{"formula": "strontium titanium oxide (Sr₂Ti₂O₅)", "sg": "No. 123", "case": "neutral point defect V_{O}", "xc": "r²SCAN", "vacancy-induced Δμ_tot [Bohr magnetons]": 0.01}
{"formula": "thallium cadmium telluride (Tl₂CdTe₂)", "sg": "No. 14", "case": "neutral point defect V_{Te}", "xc": "r²SCAN+rVV10", "vacancy-induced Δμ_tot [Bohr magnetons]": 0.00}